Calculated properties

| compound | space group | system | functional | result |
|---|---|---|---|---|
| Au₂InSn | - | (112̄0)-oriented film, film thickness ~8 Å, plane indexed on the ordered lattice, Ag replacing the outermost In atoms | r²SCAN | calculated band gap Eg 0.0 eV |
| MnFe₂Ni | P4mm, tetragonal | - | r²SCAN | N(E) within ~0.4 eV of EF 0.784 states/eV per atom; spin polarization P close to the Fermi level -12.63 %; max. atomic spin moment ms 3.027 μ_B |
| In₃GaP₂Sb₂ | Pm, monoclinic | neutral Sb vacancy (V_Sb) (next to 1 Ga and 3 In), cell size N_atoms = 32 | HSE03 | N(E) within ~0.4 eV of EF 0.117 states/eV per atom |
| Cu₄P₃Se₄ | P1̄, triclinic | As substitutional on P (As_P) (site 2 of 3), 1 out of 12 | SCAN | calculated maximum gap around the Fermi energy 1.058 eV; calculated energy gap between occupied and unoccupied states 1.058 eV |